Simulation summary

Within PBEsol, CsLiOsO$_4$ in I$\bar{4}$, No. 82 is found to have a Voigt–Reuss–Hill shear modulus of 6.93 GPa, a Hill Young's modulus E$_H$ of 18.25 GPa, a C$_{11}$ of 31.53 GPa, a C$_{12}$ of 3.61 GPa, a C$_{13}$ of 12.37 GPa and a C$_{33}$ of 32.03 GPa.
Within r²SCANh, MgB$_4$ in Pnma, No. 62 ((001) plane strained biaxially by +2.4%) is found to have a computed direct band gap of 1.034 eV.
Within PBEsol, CsLaSeTe in R3m, No. 160 is found to have an electron effective mass m* of 0.53 m0.
Within PBEsol, Cs2VCl5Br in I4mm is found to have a ΔE$_f$ of -1.63 eV/atom.
CsFeSb in P4/nmm, No. 129 was studied in r²SCAN+rVV10, where its computed bandgap equals 0.00 eV.
Within BLYP, CaPt$_3$Si$_2$ in P6/mmm, No. 191 (remark: without LO-TO splitting) is found to have a highest-frequency Γ mode without LO–TO splitting of 330 cm^-1.
TlTaF8 in Amm2 was studied in r2SCAN, where its strong-absorption onset (α = 10 μm⁻¹) equals 4.589 eV, its R(589 nm) equals 7.346 %, its real refractive index (589 nm) equals 1.744 and its k at 589 nm equals 0.000.
V$_6$MoFe in P4/mmm, No. 123 (+2.4% equibiaxial strain in (001), other strain components zero) was studied in PBEsol, where its DOS near E$_F$ (about ±0.2 eV) equals 1.058 states/eV per atom, its elastic strain energy equals 21.88 meV atom⁻¹ and its average in-plane stress (tensile positive) equals 10.99 GPa.